Computed values

formula	space group	case	functional	remark	result
α-quartz silicon dioxide	P3221	C_Si-H_i, charge 0, spin 1/2, about C1 symmetry, nucleus: Si with 4 O at 1.60 to 1.65 Å, 2.67 Å from the atom with the most spin	HSE06	this charge is never the stable one	local spin population from Voronoi analysis 0.004 electrons; integrated s spin density inside the atomic PAW sphere 0.002 electrons; site-projected net spin of p character (PAW sphere) 0.002 electrons; d-projected spin magnetization within the atom's PAW sphere 0.001 electrons
beta-Si3N4	P63/m	Mn on Si's site, charge +1, spin 1, about Cs symmetry, nucleus: Si with 4 N at 1.72 to 1.76 Å, 3.09 Å from the atom with the most spin, mean of 2 alike	PBEsol on HSE06 geometries	-	local spin population from Voronoi analysis 0.011 electrons
diamond cubic silicon	Fd-3m	Au_Si-F_i, charge -1, spin 1/2, about Cs symmetry, nucleus: Si with 4 Si at 2.36 Å, 3.8 Å from the atom with the most spin, mean of 2 alike	r2SCAN on HSE06 geometries	sensitive to the k-mesh	local spin population from Voronoi analysis 0.019 electrons
4H-silicon carbide	-	F_C-N_C, 4H polytype, charge -1, spin 1/2, on the hexagonal site of C and the quasi-cubic site of C, about C1 symmetry, nucleus: Si with 3 C at 1.89 to 1.94 Å, 2.97 Å from the atom with the most spin	r2SCAN on HSE06 geometries	-	local spin population from Voronoi analysis 0.171 electrons
baddeleyite-type hafnia	-	Sc_Hf defect, charge 0, spin 1/2, about C1 symmetry, nucleus: Sc with 7 O at 2.05 to 2.33 Å, part of the defect, 2.19 Å from the atom with the most spin	PBEsol on HSE06 geometries	a lower, rearranged state exists	local spin population from Voronoi analysis -0.009 electrons